Calculated properties

Within r2SCAN+rVV10, a surface Ge atom (bonded to H and 2 Ge, and to N of the adsorbate; 1.7 Å below the adsorbate-free surface's top heavy atom) beside reacted NF3 (split into F2N (on Ge) and F (on Ge)) on Ge(100)-(2×1) with every dimer capped by one OH and one H, the OH groups aligned on one side of the row (coverage 0.78 × 10¹⁴ cm⁻²) (remark: other products may be lower) is found to have a length of the Ge–H bond of 1.53 Å, a germanium–germanium bond length of 2.43 Å and a bond length between surface Ge and adsorbate N of 1.97 Å.